Sn3Ge5 [P-43m] by PET-MAD-S 1.6 (machine-learned potential) -> ΔE_mix vs. Fd-3m Ge and Fd-3m Sn 36.26 meV atom⁻¹